a-SiO2 with 4.1 surface OH sites per nm², loss peak (mostly the O-H stretch of OH bonded to Si) in the infrared difference spectrum (after less before, reacting groups only, field normal to the surface, 20 cm-1 line width) of the step O-H* + SiMe2(NMe2)2 → O-SiMe(NMe2)2* + CH4, 1.5 nm² cell by r2SCAN+rVV10 (remark: such values missed their lab check in r2SCAN+rVV10; one small patch, and a learned potential made the glass; the product may have lower forms) → harmonic wavenumber 3861 cm-1
neutral complex [CdCl2(H2O)4] in water, octahedral, singlet by ωB97M-V/SMD//B3LYP-D4 with 12 explicit outer waters → total intrinsic atomic orbital charge on the outer waters 0.10 e
a-Ta2O5 slab with 4.7 surface OH per nm², HfCl4 adsorbed on a full inhibitor layer of trimethoxy(propyl)silane (bound by Si(nPr)(OMe)3 + H* → SiC5H13O2* + CH4O; 1.6 per nm²), 1.27 nm² cell by r2SCAN+rVV10 (remark: one patch of a glass that a learned potential made; the slab has a lower form) → shortest distance from the molecule's Cl to the surface's H 2.05 Å, shortest distance from the molecule's Hf to the surface's O 2.08 Å, height of the precursor's Hf above the undisturbed layer's top heavy atom -2.0 Å, net Bader charge of the adsorbed molecule -0.09 e
gas-phase oxidative-addition pathway from Rh(CH2CHCH2)(CO) + HCl to RhH(CH2CHCH2)Cl(CO) by ωB97X-D3(BJ) → Hirshfeld charge on the Rh in the first reactant 0.19 e, Cl-H distance (reacting bond in the second reactant) 1.28 Å, Cl-H Mayer bond order (reacting bond in the second reactant) 0.99, Hirshfeld charge on the Cl in the second reactant -0.13 e
short-circuited metal-insulator-metal stack (metal: Pt(111), insulator: wurtzite Al0.67Sc0.33N(0001)), 8 cation planes thick, ordered alloy with zigzag chains of the rarer cation, fcc Pt strained to fit the film, abrupt single-domain model, with Al in place of all the outermost cations at its top interface by RPBE on r2SCAN+rVV10 geometries (remark: not checked against measurements; such voltages were far off in lab checks, mostly with the wrong sign) → built-in voltage (top electron barrier minus bottom, at zero displacement field) -0.03 V
wurtzite GaN co-doped with Zn (25% of cation sites) and Mo (8.33% of cation sites), stress-free, one quasi-random Ga32Zn12Mo4N48 cell by r2SCAN+rVV10 → effective coordination number of N 3.8, mean bond length of N 1.950 Å
amorphous InGaZnO4 surface with OH at an areal density of 6.9 nm⁻², N atom (in H8NSi3; bonded to 3 Si) of reacted trisilylamine (split into H8NSi3 (on O) and H (on Ga)), coverage 0.86 per nm² by HSE06 ΔSCF on r2SCAN+rVV10 geometries (remark: not checked against measurements; one small patch, and a learned potential made the glass; the surface is metastable, as it has a lower form; other products may be lower) → core-level N 1s binding-energy shift (relative to N bonded to 3 Si in gaseous SiH3(NSi2H6)) -1.19 eV
one Bi atom on free-standing monolayer GaS with one S vacancy in the upper face by RPBE on r2SCAN+rVV10 geometries (remark: the same calculation in r2SCAN+rVV10 missed its lab check; may not be converged) → binding energy (at its deepest site, against the free atom, positive if bound) 1.53 eV, energy relative to the free atom (at the transition state for passing through) 2.21 eV, energy relative to an adatom on the pristine sheet (at its deepest site) -1.62 eV, energy relative to an adatom on the pristine sheet (at the transition state for passing through) 2.12 eV
gas-phase negative ion formation via e⁻ + CHI3 → CHI2⁻ + I by B2GP-PLYP-D3(BJ)//ωB97X-D3(BJ) (remark: not checked against measurements) → thermochemical threshold energy at 0 K 0.10 eV
surface reaction SiHOCH(CH2N(CH3)2)(CH3)(ads) → dmap(ads) + SiH(ads) on Cu(111), dmap: 1-dimethylamino-2-propoxide by rev-vdW-DF2 (remark: this method missed its lab check) → activation barrier from the adsorbed reactant 1.16 eV
aqueous [MnF3(H2O)3]⁻, distorted octahedral, sextet by ωB97M-V/SMD//B3LYP-D4 with no outer waters → intrinsic atomic orbital charge on Mn 1.45 e, mean intrinsic atomic orbital charge per F ligand -0.83 e, mean intrinsic atomic orbital charge per water ligand 0.01 e, intrinsic atomic orbital charge on the most positive H 0.419 e, spin population on Mn 4.78
the asymmetric 43.2° grain boundary (5 -8 4)/(-10 -2 1) (Σ35) in L12 Zr3Al by PBEsol + Landauer transport (remark: the same calculation in r2SCAN missed its lab check on pure metals' clean boundaries) → specific resistance 2.95 fΩ m², mean electron reflection probability (incident from the (5 -8 4) grain) 59.6 %, mean electron reflection probability (incident from the (-10 -2 1) grain) 60.3 %, Landauer conductance per area 0.2032 ×10¹⁵ S/m²
Ru in #194, H interstitial at the (10-11) coherent twin boundary by DFT (r2SCAN) → Bader charge of H (on the lowest site in the fault) -0.23 e, distance from H to its nearest atom (on the lowest site in the fault) 1.922 Å, Bader charge of H (far from the fault) -0.23 e, distance from H to its nearest atom (far from the fault) 1.929 Å, relaxation volume (far from the fault) 2.2 Å³
hexagonal GaN, substitutional Os impurity at the Ga site (Os_Ga), net spin 2 μB at charge +3 and 1 μB at charge +2 by hybrid DFT (HSE06) (remark: such barriers missed their lab check, and real ones can be far lower) → Marcus capture barrier (electron capture at charge +3) 2.38 eV, classical capture barrier from the configuration-coordinate curves (hole capture at charge +2) 0.01 eV, Marcus capture barrier (hole capture at charge +2) 0.01 eV
rock salt Al0.83Sc0.17N with Gd on 4.17% of the cation sites, stress-free, one quasi-random Al38Sc8Gd2N48 cell by HSE06 on r2SCAN+rVV10 geometries (remark: the same calculation in r2SCAN+rVV10 missed its lab check) → energy relative to the wurtzite phase 271.7 meV per formula unit
tetragonal P42/nmc ZrO2 with Pb substituting 9.38% of the cation sites and charge-compensating vacancies on 4.69% of the O sites, stress-free, one quasi-random Zr29Pb3O61 cell by r2SCAN+rVV10 (remark: not checked against measurements; the tetragonal cell is distorted, and is tetragonal only on average) → mean optical permittivity 5.22
H interstitial near the interface of fully strained Al0.25Ga0.75N on GaN(0001), 5.2 Å into the Al0.25Ga0.75N from interface 2, the N face, (000-1), of GaN against Al0.25Ga0.75N, bonded to 1 Ga + 1 N at charge +1, bonded to 3 Ga at charge -1 by hybrid DFT (HSE06) (remark: one site in one model; this method missed its lab check) → isotropic H-1 hyperfine coupling of the atom with the most spin (charge state 0) 1182.5 MHz
the aqueous cleavage of the Ge-O bond of GeCl3-OGeH3 (a cluster model of GeO2) by F⁻, 3 further explicit waters, etchant at 1 mol/L, an alternative to the lowest path found, associative path by PBE0-D3(BJ)/SMD//B3LYP-D4 (remark: this method missed its lab check) → Gibbs energy barrier at 25 °C (largest rise from the reactants or any minimum reached first) 54.4 kJ/mol
monoclinic As2Se3 in P21/c, Cu on As's site, on the 4e site with 3 Se neighbours at a mean 2.43 Å by r2SCAN+rVV10 (remark: the spin is unsure) → unpaired electrons (charge +2) 0.0, unpaired electrons (charge 0) 0.0, unpaired electrons (charge -1) 1, unpaired electrons (charge -2) 0.0
[Ru(H2O)6]³⁺ + C7H5O2⁻ ⇌ [Ru(C7H5O2)(H2O)5]²⁺ + H2O in water, ligand, in any protonation state: benzoate by PBE0-D3(BJ)/SMD//B3LYP-D4 with 12 explicit outer waters (remark: the same calculation in ωB97M-V/SMD missed its lab check; the method's mean absolute error on like measurements is 2.2 log units) → log10 of the binding constant at 25 °C 6.7
Pb2ZrTiO6 in R3m, Al on Pb's site, on the 3a site with 9 O neighbours at a mean 2.77 Å, in the growth that favours it most, with chemical potentials relative to the elements of -4.53 eV for Al and 0 eV for Pb by r2SCAN with HSE06 band edges (remark: not checked against measurements) → formation energy with Fermi level at valence band top (charge +1) 0.31 eV, formation energy with Fermi level at valence band top (charge -1) 7.60 eV, formation energy with Fermi level in mid gap 2.25 eV
amorphous ternary oxide containing indium and zinc in a mole ratio of 1 to 1, O atom (bonded to 2 In and 2 Zn; 2.83 Å from the defect) at an O vacancy holding two H (charge +2; as one H on metal and a hydroxyl; the missing O was bonded to 2 In and 1 Zn; nearest metals Zn at 1.9 Å, In at 2.0 Å, In at 2.3 Å, In at 3.2 Å and In at 3.4 Å) by HSE06 on r2SCAN geometries (remark: such values missed their lab check; a learned potential made the glass) → quadrupole coupling C_Q of ¹⁷O 3.13 MHz
gas-phase reaction Si(NEtMe)4 → Si(NHMe)(NEtMe)3 + C2H4 by ωB97M(2)//PBE0-D3(BJ) (remark: not checked against measurements) → activation enthalpy at 298 K (one step) 286.1 kJ/mol
monoclinic HfO2 in P21/c, Sn on Hf's site next to interstitial H, charge -1, C1 symmetry, local vibrational mode: the 2nd highest of 3 by DFT (r2SCAN) → share of the mode's kinetic energy (on the defect's H) 0.97